Computed values

monoclinic strontium nickelate in C2/m, No. 12 | r2SCAN+U | mass density: 5.40 g/cm^3 | E_compound − E_competing phases: 12 meV/atom
AcRh2B2 in Fddd | r2SCAN meta-GGA | mass density: 9.58 g/cm^3 | cohesive energy Ec: 6.05 eV/atom | DOS(EF): 0.352 per eV per atom
Rb2CaHf11N16 in C2/m | r2SCAN meta-GGA | mass density: 8.82 g/cm^3 | E_compound − E_competing phases: 32 meV/atom | cohesive energy Ec: 6.72 eV/atom
orthorhombic Al₄NiLa in Cmcm, No. 63 | r2SCAN meta-GGA | mass density: 4.61 g/cm^3 | E_compound − E_competing phases: 33 meV/atom | cohesive energy Ec: 4.38 eV/atom | DOS(EF): 0.33 per eV per atom
lautite (CuAsS) in Pnma, No. 62 | r2SCAN+rVV10 | mass density: 4.96 g/cm^3 | E_compound − E_competing phases: -10 meV/atom | cohesive energy Ec: 3.66 eV/atom; vs observed: CuAsS (lautite, Pna21): density = 4.9 g/cm³ (measured)
tetragonal Al₂MgSe₄ in I-4, No. 82 | r2SCAN+rVV10 | mass density: 3.72 g/cm^3 | E_compound − E_competing phases: -20 meV/atom | cohesive energy Ec: 4.02 eV/atom
PbV2O7 in R-3 | r2SCAN+rVV10 | mass density: 4.12 g/cm^3 | cohesive energy Ec: 5.33 eV/atom
rhombohedral RuLiGe in R-3m, No. 166 | r2SCAN meta-GGA | mass density: 5.98 g/cm^3 | cohesive energy Ec: 4.05 eV/atom | DOS(EF): 0.613 per eV per atom
orthorhombic ZnGe₃AsF in Imma, No. 74 | r2SCAN meta-GGA | mass density: 5.08 g/cm^3 | E_compound − E_competing phases: 40 meV/atom | cohesive energy Ec: 3.49 eV/atom | DOS(EF): 0.00 per eV per atom
rhombohedral La₂SbCl₂ in R-3m, No. 166 | vdW-DF3-opt2 | mass density: 5.00 g/cm^3 | DOS(EF): 0.464 per eV per atom
tetragonal Rh₃P₂ in P-4m2, No. 115 | r2SCAN meta-GGA | mass density: 8.87 g/cm^3 | E_compound − E_competing phases: 67 meV/atom | cohesive energy Ec: 5.38 eV/atom | DOS(EF): 0.44 per eV per atom
LuMn2Si2 in I4/mmm | r2SCAN meta-GGA | mass density: 7.45 g/cm^3 | E_compound − E_competing phases: -49 meV/atom | cohesive energy Ec: 4.64 eV/atom | DOS(EF): 0.37 per eV per atom
rhombohedral Ba₂OTe in R-3m, No. 166 | r2SCAN+rVV10 | mass density: 5.72 g/cm^3 | E_compound − E_competing phases: 264 meV/atom | cohesive energy Ec: 4.69 eV/atom
cubic Zn₂AgPd in Fm-3m, No. 225 | r2SCAN meta-GGA | mass density: 9.78 g/cm^3 | E_compound − E_competing phases: 34 meV/atom | cohesive energy Ec: 2.78 eV/atom | DOS(EF): 0.29 per eV per atom
rhombohedral Ac₄NaAsTe₄ in R-3m, No. 166 | r2SCAN meta-GGA | mass density: 6.91 g/cm^3 | E_compound − E_competing phases: 8 meV/atom | cohesive energy Ec: 4.47 eV/atom | DOS(EF): 0.33 per eV per atom
orthorhombic YNaSiSe₄ in Ama2, No. 40 | r2SCAN meta-GGA | mass density: 4.20 g/cm^3 | E_compound − E_competing phases: 50 meV/atom | cohesive energy Ec: 4.17 eV/atom
Sr2Bi2S5 in P-3m1 | r2SCAN+rVV10 | mass density: 5.22 g/cm^3 | E_compound − E_competing phases: 57 meV/atom | cohesive energy Ec: 4.02 eV/atom
tetragonal ThSiSe in I4/mmm, No. 139 | r2SCAN+rVV10 | mass density: 8.01 g/cm^3 | cohesive energy Ec: 6.02 eV/atom | DOS(EF): 0.14 per eV per atom; vs observed: ThSiSe (tetragonal, P4/nmm): density = 7.96 g/cm³ (directly measured density)
rhombohedral TaGaMg₂O₆ in R3, No. 146 | r2SCAN+rVV10 | mass density: 6.36 g/cm^3 | cohesive energy Ec: 6.08 eV/atom
cubic TaAg₃Te₄ in P-43m, No. 215 | r2SCAN+rVV10 | mass density: 6.57 g/cm^3 | E_compound − E_competing phases: 0 meV/atom | cohesive energy Ec: 3.70 eV/atom
YbTe in Fm-3m, no spin | r2SCAN+rVV10 | mass density: 8.27 g/cm^3 | cohesive energy Ec: 4.21 eV/atom | DOS(EF): 0.439 per eV per atom
monoclinic sodium orthonitrate in P2₁, No. 4 | r2SCAN meta-GGA | mass density: 2.78 g/cm^3 | E_compound − E_competing phases: 30 meV/atom | cohesive energy Ec: 3.54 eV/atom
monoclinic ScZn₂Mg₆LiO₁₀ in C2/m, No. 12 | r2SCAN meta-GGA | mass density: 4.28 g/cm^3 | E_compound − E_competing phases: 35 meV/atom | cohesive energy Ec: 5.09 eV/atom
tetragonal Pt₃LaP in P4/nmm, No. 129 | r2SCAN meta-GGA | mass density: 13.58 g/cm^3 | E_compound − E_competing phases: -9 meV/atom | cohesive energy Ec: 6.02 eV/atom | DOS(EF): 0.37 per eV per atom